formula; case; method; remark; ΔETS relative to the clean surface (gas-phase reference for both) [eV]
HF(ads) → F(ads) + H(ads) on Mo(110) with 10.7 F atoms per nm² preadsorbed; slab cell with a surface area of 1.12 nm²; r2SCAN+rVV10//rev-vdW-DF2; "the same calculation in rev-vdW-DF2 missed its lab check on clean surfaces' barriers; the layer has a lower arrangement that the search missed; the layer rearranges into a higher form than its reference, and a lower one may exist"; 0.13
NH3* → NH2* + H* on Ru(10-15) already carrying 5.9 × 10¹⁴ C2H5/cm²; slab cell with a surface area of 1.35 nm²; RPBE//rev-vdW-DF2; "the layer has a lower arrangement that the search missed; the layer rearranges into a higher form than its reference, and a lower one may exist; the search may have missed a lower arrangement of the layer"; 1.10